Simulation summary

r2SCAN run on Ba2ZnTeO6 in R-3m, (02-27) surface (remark: may be polar) finished: surface energy γ = 1.0 J/m²
r2SCAN run on Ba8La15CrO32 (10-11) in R-3m, No. 166 finished: surface energy γ = 0.8 J/m²
r2SCAN run on Ti7GeO16 (011) in Pc, No. 7 finished: surface energy γ = 1.1 J/m²
r2SCAN run on ordered Ta0.625Nb0.375 (104) in P4/mmm, No. 123 finished: surface energy γ = 2.4 J/m²